Computed values

r2SCAN+rVV10//rev-vdW-DF2 gives the reaction 14/3 WSi2(s) + W((CH3)3CN)2(N(CH3)2)2(g) → Si3N4(s) + 19/3 SiC(s) + 17/3 WC(s) + 15 H2(g) (remark: this method missed its lab check, putting depositions too far uphill) an electronic reaction energy of -4.77 eV, a reaction free energy with each gas at 1 bar (200 °C) of -14.98 eV, a reaction free energy with each gas at 1 bar (300 °C) of -16.42 eV and a reaction free energy with each gas at 1 bar (400 °C) of -17.88 eV.

r2SCAN+rVV10//rev-vdW-DF2 gives the reaction Al(C2H5)3(g) + Co(CO)3(NO)(g) → CoAl(s) + 3 C2H4(g) + 3 CO(g) + 3/2 H2(g) + NO(g) (remark: this method missed its lab check, putting depositions too far uphill) an electronic reaction energy of 5.51 eV, a reaction free energy with each gas at 1 bar (200 °C) of 0.83 eV, a reaction free energy with each gas at 1 bar (300 °C) of -0.02 eV and a reaction free energy with each gas at 1 bar (400 °C) of -0.86 eV.

optB88-vdW//rev-vdW-DF2 gives the reaction MoHCp(CO)3(g) + 3/4 CH3OH(g) → Mo(s) + CpH(g) + 3/8 CH2CHCCH(g) + 3/2 CO2(g) + 3/4 HCHO(g) (remark: this method missed its lab check, putting depositions too far uphill) an electronic reaction energy of 1.11 eV, a reaction free energy with each gas at 1 bar (200 °C) of -0.12 eV, a reaction free energy with each gas at 1 bar (300 °C) of -0.37 eV and a reaction free energy with each gas at 1 bar (400 °C) of -0.61 eV.

RPBE//rev-vdW-DF2 gives the reaction RuCl2(CO)3(g) + 2/3 SiH3CH3(g) → Ru(s) + 2/3 SiCl3CH3(g) + 3 CO(g) + H2(g) (remark: this method missed its lab check, putting depositions too far uphill) an electronic reaction energy of 0.53 eV, a reaction free energy with each gas at 1 bar (200 °C) of -1.49 eV, a reaction free energy with each gas at 1 bar (300 °C) of -1.87 eV and a reaction free energy with each gas at 1 bar (400 °C) of -2.24 eV.